Computed values

Within r²SCAN, O vacancy with 2 added F atoms near the amorphous Al$_{2}$O$_{3}$/amorphous InGaZnO$_{4}$ interface (1.4 Å into the amorphous Al2O3 from interface 2) (remark: one site in one model; a nearby site is lower; a lower state of another sort isn't counted; a lower structure may be missing; not checked against measurements) is found to have a binding energy (positive if bound) relative to 2 separate atoms of interstitial F 4.2 Å into the amorphous Al2O3 (Fermi level at the VBM of amorphous InGaZnO4) of 2.25 eV, a binding energy (positive if bound) relative to 2 separate atoms of interstitial F 4.2 Å into the amorphous Al2O3 (Fermi level at mid-gap of amorphous InGaZnO4) of 2.25 eV and a binding energy (positive if bound) relative to 2 separate atoms of interstitial F 4.2 Å into the amorphous Al2O3 (Fermi level at the CBM of amorphous InGaZnO4) of 2.25 eV.